Simulation summary

Calculations on the second transition state in the aqueous cleavage of the Si-Si bond of Si(BH3⁻)(SiH3)(OH)-SiH3 (a cluster model of silicon with boron) by OH⁻ (3 further explicit waters, etchant at 1 mol/L, associative path; at this point: Si-Si breaks) with ωB97M-V/SMD//B3LYP-D4 (remark: continuum solvation is poor at so high a charge) yield a WBI(Si–Si_leaving) of 0.28, an IAO charge on the central Si atom of 1.07 e and a net atomic charge of the leaving Si from IAO population analysis of -0.16 e.